DFT results

Task: estimate the vdW-DF-cx result for 1T-GeS2 (P-3m1).
Answer: magnetization M 0.00 μB/atom

Q: What does r2SCAN+rVV10 give for orthorhombic CuHgPCl (Cmmm)?
A: The ρ is 5.87 g/cm^3, the decomposition energy ΔEd (compound minus competing phases) is 95 meV per atom, the cohesion energy is 2.78 eV atom⁻¹ and the density of states at the Fermi level is 0.18 per eV per atom.

Q: What does r2SCAN+rVV10 give for a (100) slab of monoclinic rhodium vanadium telluride (RhVTe2) (P2_1/m)?
A: The E_surf is 0.84 J m-2.

Q: What does r2SCAN+rVV10 give for S (P2/c) (no spin)?
A: The ρ is 2.18 g/cm^3 and the cohesion energy is 3.04 eV atom⁻¹.
Experimentally, S (Fddd) has a cohesive energy of 2.86 eV per atom. Experimentally, S (α, Fddd) has a density of 2.06 g/cm³.

Q: What does r²SCAN give for half-Heusler TiPtGe (F-43m)?
A: The magnetization M is 0.00 μB/atom.

Q: What does r²SCAN give for the (0001) surface of PdGaAl (R-3m)?
A: The E_surf is 0.92 J m-2.

Task: estimate the r²SCAN result for Hf2NbFe (Imm2).
Answer: ρ 11.34 g/cm^3, decomposition energy ΔEd (compound minus competing phases) 55 meV per atom, cohesion energy 6.00 eV atom⁻¹ and density of states at the Fermi level 0.69 per eV per atom

Q: What does HSE give for orthorhombic rubidium chromium selenide (Rb2CrSe2) (Immm)?
A: The calculated energy band gap is 2.64 eV.